At the r2SCAN level, Ta4AlP in P4/mcc shows an interband ε2 (0.5 eV) of 79, an interband ε2 (0.75 eV) of 47, an interband ε2 (1 eV) of 33, an interband ε2 (1.25 eV) of 27, an interband ε2 (1.5 eV) of 27 and an interband ε2 (2 eV) of 26.

At the r2SCAN+rVV10 level, AgTe₂Se₃ in Immm, orthorhombic shows an interband ε2 (0.5 eV) of 131, an interband ε2 (0.75 eV) of 91, an interband ε2 (1 eV) of 49, an interband ε2 (1.25 eV) of 27, an interband ε2 (1.5 eV) of 24 and an interband ε2 (2 eV) of 21.

At the r2SCAN level, BaAu₆Sb₂ in P4/mmm, tetragonal shows an interband ε2 (0.5 eV) of 30, an interband ε2 (0.75 eV) of 23, an interband ε2 (1 eV) of 32, an interband ε2 (1.25 eV) of 32, an interband ε2 (1.5 eV) of 23 and an interband ε2 (2 eV) of 15.

At the r2SCAN level, Y₃IrSi₃ in C2/m, monoclinic shows an interband ε2 (0.5 eV) of 56, an interband ε2 (0.75 eV) of 32, an interband ε2 (1 eV) of 23, an interband ε2 (1.25 eV) of 19, an interband ε2 (1.5 eV) of 15 and an interband ε2 (2 eV) of 12.

At the r2SCAN level, MgCoSi in P4/nmm, tetragonal shows an interband ε2 (3 eV) of 10 and an interband ε2 (5 eV) of 8.2.

According to r2SCAN, Hf2CuZn in Fm-3m has an interband ε2 (0.5 eV) of 37, an interband ε2 (0.75 eV) of 29, an interband ε2 (1 eV) of 25, an interband ε2 (1.25 eV) of 26, an interband ε2 (1.5 eV) of 24 and an interband ε2 (2 eV) of 19.

According to r2SCAN, LaPd₄Si₁₂ in Im3̄, cubic has an interband ε2 (3 eV) of 19 and an interband ε2 (5 eV) of 8.2.

According to r2SCAN, MnCoB2 in Amm2 has an interband ε2 (0.5 eV) of 27, an interband ε2 (0.75 eV) of 32, an interband ε2 (1 eV) of 26, an interband ε2 (1.25 eV) of 22, an interband ε2 (1.5 eV) of 20 and an interband ε2 (2 eV) of 20.

According to r2SCAN, HfPdIn in P6̄2m, hexagonal has an interband ε2 (3 eV) of 15 and an interband ε2 (5 eV) of 11.

According to r2SCAN+rVV10, La₆PdSe₅ in C2/m, monoclinic has an interband ε2 (3 eV) of 4.7 and an interband ε2 (5 eV) of 8.3.

At the r2SCAN level, Mn2Cu4InSn in R-3m shows an interband ε2 (3 eV) of 14 and an interband ε2 (5 eV) of 8.5.

According to r2SCAN, Sc₃Au₄Zn₂ in Amm2, orthorhombic has an interband ε2 (3 eV) of 9.6 and an interband ε2 (5 eV) of 7.6.

At the r2SCAN+U level, Sr₂FeGeO₆ in Fm3̄m, cubic shows an interband ε2 (0.5 eV) of 22, an interband ε2 (0.75 eV) of 16, an interband ε2 (1 eV) of 6.1, an interband ε2 (1.25 eV) of 5.4, an interband ε2 (1.5 eV) of 3.6 and an interband ε2 (2 eV) of 1.6.

According to r2SCAN, TaVMoRu in P4mm, tetragonal has an interband ε2 (0.5 eV) of 61, an interband ε2 (0.75 eV) of 43, an interband ε2 (1 eV) of 40, an interband ε2 (1.25 eV) of 63, an interband ε2 (1.5 eV) of 60 and an interband ε2 (2 eV) of 35.

At the r2SCAN level, Mn₅B₃ in I4/mcm, tetragonal shows an interband ε2 (3 eV) of 17 and an interband ε2 (5 eV) of 10.

According to r2SCAN+rVV10, InSnBi₂ in P4/mmm, tetragonal has an interband ε2 (3 eV) of 10 and an interband ε2 (5 eV) of 2.7.

According to r2SCAN, La₂RuSi₃ in Fmmm, orthorhombic has an interband ε2 (3 eV) of 15 and an interband ε2 (5 eV) of 10.

At the r2SCAN level, YScMgIn in F4̄3m, cubic shows an interband ε2 (0.5 eV) of 9.7, an interband ε2 (0.75 eV) of 42, an interband ε2 (1 eV) of 26, an interband ε2 (1.25 eV) of 31, an interband ε2 (1.5 eV) of 27 and an interband ε2 (2 eV) of 19.

According to r2SCAN, CuNiSe₃ in C2/m, monoclinic has an interband ε2 (0.5 eV) of 44, an interband ε2 (0.75 eV) of 41, an interband ε2 (1 eV) of 33, an interband ε2 (1.25 eV) of 33, an interband ε2 (1.5 eV) of 29 and an interband ε2 (2 eV) of 19.

According to r2SCAN, YZr₃N₄ in Pm3̄m, cubic has an interband ε2 (0.5 eV) of 3.5, an interband ε2 (0.75 eV) of 12, an interband ε2 (1 eV) of 2.6, an interband ε2 (1.25 eV) of 1.2, an interband ε2 (1.5 eV) of 0.63 and an interband ε2 (2 eV) of 0.28.

At the r2SCAN+rVV10 level, La₄SnSb₂ in I4̄2d, tetragonal shows an interband ε2 (3 eV) of 11 and an interband ε2 (5 eV) of 8.9.

According to r2SCAN, Ta₂V₄C₃P₃ in C2/c, monoclinic has an interband ε2 (0.5 eV) of 56, an interband ε2 (0.75 eV) of 45, an interband ε2 (1 eV) of 36, an interband ε2 (1.25 eV) of 26, an interband ε2 (1.5 eV) of 26 and an interband ε2 (2 eV) of 20.

According to r2SCAN, Y₃Mg₁₁ in Immm, orthorhombic has an interband ε2 (3 eV) of 9.5 and an interband ε2 (5 eV) of 2.5.

According to r2SCAN, Sc₈CP₃S₃ in R3̄m, rhombohedral has an interband ε2 (3 eV) of 8.4 and an interband ε2 (5 eV) of 6.8.